{"compound": "Ti2NbSn", "space_group": "Fm-3m", "system": "As substituting for Sn, 1 in 8", "method": "r²SCAN", "substitution energy E_sub [eV]": -0.31}